Calculated properties

ZnAgAu₂ (#123), neutral interstitial nitrogen, 32-atom cell | SG4 | mean density of states in a window of roughly ±0.4 eV centred on E_F 0.247 states/eV per atom
ScGa2F9 (P-3m1) | HSE06 (remark: doubtful) | hole conductivity effective mass (directional harmonic mean) 2.799 mₑ
WZrGe (#62), neutral interstitial helium, 24-atom cell | HSE03 | mean density of states in a window of roughly ±0.4 eV centred on E_F 0.354 states/eV per atom
PtBaTeO₆ (#149) | PBEsol | hole conductivity effective mass (directional harmonic mean) 3.151 mₑ | VRH shear modulus G 39.38 GPa | Hill Young's modulus E_H 104.5 GPa | single-crystal elastic constant C11 194.4 GPa | single-crystal elastic constant C12 106.4 GPa